DFT results

S at the coincidence interface of Cu(111) with two sheets of 2H-MoS2, optimal segregation site, A = 1.04 nm² per solute, coincidence lattice of 19:12 surface meshes, azimuthal rotation 6.6°, MoS2 strained by -0.2% and -0.2%
functional: r2SCAN+rVV10
remark: an idealized interface, with no sites tried inside the MoS2
r_min(S–Cu) measured from the solute: 2.37 angstrom
closest S-S separation at the solute atom: 3.23 angstrom
Bader charge of the S solute: -0.78 e
Voronoi volume of the S solute: 12.8 Å^3